LuPbF5 (C2/c, No. 15)
functional: r²SCAN
effective electron mass at 19° to the c direction: 0.62 mₑ
electron effective mass at 19° from the normal to the bc plane: 0.80 mₑ
electron effective mass along the b axis: 1.0 mₑ

SnK2P2O7 (P2_1/c, No. 14)
functional: r²SCAN
electron mass 14° off the ab-plane normal: 1.5 mₑ
electron effective mass along the b axis: 1.6 mₑ
electron effective mass me* at 14° from a: 5.0 mₑ

LiRbSe (P4/nmm, No. 129)
functional: r2SCAN+rVV10
me* (∥ ab): 0.31 mₑ
me*[001]: 0.26 mₑ

C15H17IO3 (P-1, No. 2)
functional: r2SCAN+rVV10
electron effective mass at 16° from the normal to the bc plane: 5.4 mₑ
effective electron mass along a direction 17° from [010]: 16 mₑ
electron mass 7° off the ab-plane normal: 23 mₑ